Simulation summary

Within PET-OMat-S (machine-learned potential), CdTiO2Se (P4/mmm) is found to have a volume of 16.2 Å³/atom.